ordered Si0.5Ge0.5 in P63/mmc / GGA-PBEsol (remark: doubtful: it includes the strain energy of another functional's geometry) / relative energy E_rel (reference: R3m structure): 261.9 meV atom⁻¹